Calculated properties

[r2SCAN+rVV10] NbTeCl₃ in C2: volume = 29.6 Å³ per atom
[HSE06+D3] ScCuTe₂ in P3m1: volume = 24.7 Å³ per atom